DFT results

## the aqueous reaction H2O2 + Zr(OH)3(OZrF3) → ZrF3(OOH) + Zr(OH)4, undissociated molecules at 1 mol/L in pure water, no explicit solvent
ωB97M-V/SMD//B3LYP-D4 results
remark: checked against only a few measurements
reaction free energy at 25 °C: 8.0 kJ/mol
reaction electronic energy: 20.0 kJ/mol

## Al/Ta co-substituted rutile TiO2 (1 Al and 1 Ta per 8 f.u., each replacing one Ti), most energetically favorable configuration examined, (110) film with 0% biaxial misfit strain, symmetry Cm, ideal rutile parent-cell axes a ≤ b, constant-strain monodomain response at 0 K
LDA results
remark: the same calculation in r2SCAN+rVV10 missed its lab check; for one orientation of the dopants; seems to include a switch that may be irreversible; the cell is polar, so this may be a frozen ferroelectric's response; r2SCAN+rVV10 missed a lab check of how strain shifts anatase's soft mode; undoped rutile TiO2 comes out much too soft
polarisation response to a 1 MV/cm field normal to the film, in the more polarisable sense: 21.26 μC cm⁻²
energy-storage density W at 1 MV/cm normal to the film in the softer sense: 5.76 J/cm³

## bare tungsten(110), inhibitor layer of benzotriazole (bound by benzotriazole → C6H5N3*), 1.48 nm² periodic slab model
rev-vdW-DF2//r2SCAN+rVV10 results
remark: r2SCAN+rVV10 missed its lab check on layers' densities and losses; sensitive to the site
differential reaction energy per molecule between coverages of 0 and 0.7 nm⁻²: -5.50 eV
differential reaction energy per molecule between coverages of 0.7 and 1.3 nm⁻²: -5.67 eV
differential reaction energy per molecule between coverages of 1.3 and 2 nm⁻²: -4.48 eV
differential reaction energy per molecule between coverages of 2 and 2.7 nm⁻²: -2.45 eV

## body-centred cubic W(110) contact with a 7-atomic-layer rocksalt-structure TaN(111) interlayer, Ta-terminated, stack listed bottom to top, 6:5:6 surface unit cells, maximum strain 1.3%, twist between close-packed rows of successive crystals 19° then 19°
PBEsol with spin–orbit coupling + Landauer transport results
remark: the same calculation in r2SCAN missed its lab check on sharp joins of pure metals; an idealized interface
resistance-area product: 3.11 fΩ m²
electron reflection coefficient R (mean): 69.9 %
areal Landauer conductance: 0.2245 ×10¹⁵ S/m²

## amorphous indium gallium zinc oxide with an atomic ratio of In:Ga:Zn = 10:1:1, O atom (bonded to 3 In; 3.14 Å from the defect) at an O vacancy (charge +2; the missing O was bonded to 3 In; nearest metals In at 1.7 Å, In at 2.3 Å, In at 2.4 Å, In at 3.1 Å and In at 3.3 Å)
r2SCAN results
remark: not checked against measurements; a learned potential made the glass; includes a lasting rearrangement of the glass; without the cell's charged background, about 0.2 eV higher per unit of positive charge; with the core hole its sign may differ
initial-state O 1s core-level shift (CLS) from the mean O binding energy in the defect-free film: -0.20 eV
initial-state O 1s core-level binding energy shift relative to the same atom in the defect-free structure: -0.30 eV

## clean TiN(100), bis(ethylcyclopentadienyl)ruthenium adsorbed on a full inhibitor layer of N,N-dimethylaniline (bound by PhNMe2 → C8H10N* + ½ H2; 2.2 per nm²), 1.78 nm² surface unit cell, gas-phase pressure of 10 Pa
transition-state theory on r2SCAN+rVV10 results
remark: not checked against measurements; its electronic state is in doubt; with estimated vibrations
common logarithm of the fraction of sites occupied by the intact molecule at equilibrium at 250 °C, disregarding reactions: -7.5

## β-Si3N4, Ge incorporated on the N sublattice, charge -2, spin 1/2, on the N site with 3 Si at a mean 1.74 Å, about Cs symmetry, nucleus: N with 3 Si at 1.71 to 1.74 Å, 4.5 Å from the atom with the most spin, mean of 2 alike
PBEsol on HSE06 geometries results
remark: this charge is never the stable one
isotropic hyperfine parameter A_iso of ¹⁴N: 6.46 MHz
¹⁴N anisotropic hyperfine constant b (A∥ = a + 2b): 0.29 MHz
¹⁴N nuclear quadrupole coupling constant: -1.95 MHz
N↑ − N↓ in the atom's Voronoi cell: 0.009 electrons

## amorphous InGaZnO4 cooled from the melt at 270 K/ps, Ga atom (bonded to 5 O; 3.55 Å from the defect) at interstitial H (charge +1; as a hydroxyl; nearest metals Zn at 2.4 Å, Zn at 2.5 Å, Zn at 2.6 Å, Ga at 2.6 Å and In at 2.6 Å)
r2SCAN results
remark: such values missed their lab check; a learned potential made the glass
quadrupole interaction constant C_Q of the ⁷¹Ga nucleus: -12.5 MHz
η (EFG): 0.84

## *AlH → *Al + *H on the mixed Al/Ni-terminated NiAl(110) surface
optB88-vdW//rev-vdW-DF2 results
remark: this method puts whole depositions too far uphill
reaction energy at infinite separation of the adsorbed species: 0.37 eV

## tetragonal (P42/nmc) ZrO2 with Ba on 3.12% of the cation sites and compensating vacancies on 1.56% of the O sites, stress-free, one quasi-random Zr31BaO63 cell
LDA results
remark: the same calculation in r2SCAN+rVV10 missed its lab check
relative energy with respect to the ferroelectric Pca2_1 phase: 12.4 meV per formula unit

## diamond-cubic Ge (Fd-3m, #227), substitutional Be, defect charge of -2
PBEsol results
remark: from a small supercell, whose images affect the defect strongly
Be–Ge interatomic distance (4 closest Ge neighbours): 2.25 Å

## amorphous In-Ga-Zn oxide (In:Ga:Zn = 5:1:6), O atom (bonded to 1 In and 3 Zn; 3.26 Å from the defect) at an O vacancy holding one H (charge -1; as H on metal; the missing O was bonded to 1 In, 1 Ga and 1 Zn; nearest metals In at 1.7 Å, In at 2.0 Å, In at 2.3 Å, Zn at 2.3 Å and Zn at 3.7 Å)
HSE06 on r2SCAN geometries results
remark: such values missed their lab check; a learned potential made the glass; the structure isn't a minimum in HSE06; metals trap two of the electrons, and in HSE06 such forms are almost never as stable as charge +1
¹⁷O quadrupolar coupling constant C_Q: 2.32 MHz

## cubic AlRu (Pm-3m, #221), (110)-oriented surface
RPBE//rev-vdW-DF2 results
remark: not checked against measurements
workfunction: 4.58 eV

## amorphous HfO2 surface bearing 6.7 OH groups per nm², (cyclopentadienyl)tris(dimethylamido)hafnium adsorbed, 1.19 nm² surface unit cell, gas-phase pressure of 10 Pa
transition-state theory on rev-vdW-DF2//r2SCAN+rVV10 results
remark: not checked against measurements; includes a rearrangement of the surface; one patch of a glass that a learned potential made
common logarithm of the fraction of sites occupied by the intact molecule at equilibrium at 250 °C, disregarding reactions: -6.8

## hydrogenated amorphous silicon carbon nitride (SiCN:H) with 39 at.% H (model composition Si36N22C28H54), reaction Si-C + H2S → Si-SH + H-C of one molecule with one Si-C bond, attack on Si bonded to 2 N and 2 C, cleaving one typical 1.84 Å bond to C that carries 2 H and 2 Si, at 106°, 113° and 114° to that bond
transition-state theory on r2SCAN+rVV10 results
remark: not checked against measurements; the glass is a bond-switching model; no tunnelling or back reaction
log10 of the frequency factor in s⁻¹ at 25 °C, zero-point term included: 13.8
log10(k/s⁻¹) at 400 °C, with the molecule already next to the bond: 3.3
log10 of the reaction rate per bond in s⁻¹ at 400 °C, in equilibrium with the gas at 1 bar: -10.7
log10 of the frequency factor in s⁻¹ at 400 °C, zero-point term included: 13.2
log10(k/s⁻¹) at 900 °C, with the molecule already next to the bond: 7.3
log10 of the reaction rate per bond in s⁻¹ at 900 °C, in equilibrium with the gas at 1 bar: -3.9

## neutral Mn atom interacting with a neutral Au atom in vacuum, lowest electronic state found, relative to the separated-atom limit
scalar-relativistic PBE0 results
remark: not checked against measurements
interaction energy ΔE_int at 0.3 Å: 10825.7 eV
interaction energy ΔE_int at 0.35 Å: 7178.9 eV
interaction energy ΔE_int at 0.4 Å: 4873.5 eV
interaction energy ΔE_int at 0.45 Å: 3421.4 eV
interaction energy ΔE_int at 0.5 Å: 2470.3 eV
interaction energy ΔE_int at 0.6 Å: 1343.2 eV